First-principles data

We ran r²SCAN on an In atom (bonded to 5 O; 3.68 Å from the defect) at interstitial H (charge -1; as H on metal; nearest metals Zn at 1.8 Å, In at 1.9 Å, Zn at 2.5 Å, Ga at 2.8 Å and In at 3.1 Å) in amorphous InGaZnO4 of low density (5.53 g/cm³) (remark: such values missed their lab check, which had only other elements; a learned potential made the glass; usually not the lowest form at this charge; the sign means little, as η is near 1) and found that its ¹¹⁵In NQCC (C_Q) is -121 MHz and its asymmetry parameter of the nuclear quadrupole interaction is 0.99.